Q: What does rev-vdW-DF2 give for the band of the Ge-N stretch of NH2 bonded to Ge (mixed with the wag of NH2 bonded to Ge; the higher in wavenumber of 2 such; one mode per cell) at the reacting site after the step NH3(g) → NH2* + H* (at the two atoms of one dimer (bare Ge and bare Ge)) on otherwise H-passivated Si(001)-(2×1) surface (in-plane cell area of 2.4 nm²) (remark: not checked against measurements; the product may have lower forms)?
A: The surface-normal component of the infrared intensity per cell is 0.6 km/mol.

Q: What does r2SCAN+rVV10 give for the band of the symmetric Si-O stretch of OH bonded to Si (mixed with the Si-O stretch of OH bonded to Si; motion of the slab's own bonds; one mode per cell) on OH-terminated amorphous SiO<sub>2</sub> (4.1 OH nm⁻²) (in-plane cell area of 1.5 nm²) (remark: not checked against measurements; one small patch, and a learned potential made the glass)?
A: The surface-normal component of the infrared intensity per cell is 31 km/mol.

Q: What does rev-vdW-DF2 give for the band of the scissor of NH2 bonded to two Hf (4 modes per cell) on aminated monoclinic HfO2(001), with 3.8 bridging NH2 and 3.8 bridging OH per nm² (1.1 nm² cell) (remark: not checked against measurements)?
A: The surface-normal component of the infrared intensity per cell is 84 km/mol.

Q: What does DFT-PBEsol give for the band of the umbrella of CH3 bonded to Si (2 modes per cell) at the reacting site after the step N-H* + SiMe3Cl → N-SiMe2Cl* + CH4 on β-Si<sub>3</sub>N<sub>4</sub>(0001) covered with NH<sub>2</sub> (6.0 nm⁻²) and NH (6.0 nm⁻²) (in-plane cell area of 1.5 nm²) (remark: not checked against measurements; the product may have lower forms)?
A: The surface-normal component of the infrared intensity per cell is 12 km/mol.